Simulation summary

Compound & Symmetry & Case & Functional & Result \\
\hline
monoclinic NaZnPO$_4$ & P2$_1$/c, no. 14 & V$_\text{Zn}$ & r2SCAN with HSE06 band edges & number of singly occupied orbitals in the -1 charge state 1; number of singly occupied orbitals in the -2 charge state 0.00 \\
monoclinic CaNb$_2$O(P$_4$O$_{13}$)(P$_2$O$_7$) & C2/m, no. 12 & (11-1) slab, a half layer of O termination above Ca, from the bulk band edges & HSE06 & ionisation energy 9.89 eV \\